| crystal | case | functional | remark | energy of the transition state relative to the neutral passivated site alone and H2O in the gas [eV] |
|---|---|---|---|---|
| a Si dangling bond (backed by two Si and one O) near the interface of HfO2 on Si(001) | 0.6 Å into the Si from interface 2, the lower (001) face of Si against HfO2, total charge 0, reaction: Si-H + H2O → Si-OH + H2 | HSE06 | one path at one site in one model; more than one step, with one saddle converged; not checked against measurements | 1.68 |
| N3≡Ga• dangling bond near the SiO2/Al0.25Ga0.75N polar-face interfaces | 0.6 Å into the Al0.25Ga0.75N from interface 1, the metal face, (0001), of Al0.25Ga0.75N against SiO2, total charge 0, reaction: among the atoms of Ga-H + H2O, a step that breaks Ga-H, Ga-O and O-H and forms Al-O, Ga-O and H-H | r2SCAN | one path at one site in one model; a more direct path may be much lower; may include a change elsewhere in the stack; not checked against measurements | -0.38 |